According to PBEsol, HfZrMo2Ge2 (hafnium zirconium molybdenum germanide) [I4mm] has a second-order elastic constant C33 of 315.1 GPa, a second-order elastic constant C44 of 72.20 GPa and a Poisson's ratio from the Hill-averaged bulk and shear moduli of 0.375.
According to optB88-vdW, cubic Zr2C [Fd-3m] has a calculated energy band gap of 0.00 eV.
According to PBEsol, Sc2AlN3 (scandium aluminum nitride) [Immm] (at 2.5 GPa) has a volume of 10.2 Å³/atom.
According to r2SCAN, Cs5AuO2Te [P4/mmm] (remark: doubtful) has an average electron effective mass of 1.04 m0.
According to r²SCAN+rVV10+SOC, Sr3PbO4 [Amm2] (+4.5% biaxial strain in the (100) plane) has a calculated smallest direct gap of 1.826 eV.
At the LAK level, MgNi3B (magnesium nickel boride) [Pm-3m] shows a near-Fermi-level density of states (DOS, window half-width ≈ 0.2 eV) of 0.760 states/eV per atom.
At the EAM (force field) level, intermetallic CuAg [Fd-3m] shows a frequency of the lowest Γ-point optical mode (negative values denote imaginary frequencies) of 64.95 cm^-1.
At the vdW-DF3-opt1 level, PtAlF6 (platinum aluminum fluoride) [C2/m] (remark: doubtful: it includes the strain energy of another functional's geometry) shows a formation enthalpy of -2.27 eV atom⁻¹.
At the HISS level, InGaAl4N5As [Cm] shows a volume of 12.7 Å³/atom.
At the LDA level, beta-BaZrP2O8 (remark: without LO-TO splitting) shows a top zone-centre optical mode of 1186 cm^-1.
At the evGW0@r²SCAN level, GaBNP [Pmc21] (-2.4% uniaxial strain along [100]) shows a calculated smallest direct gap of 1.639 eV.
At the PBEsol+SOC level, LiAlS2 (lithium aluminum sulfide) [I-42d] shows an average electron effective mass of 0.43 m0.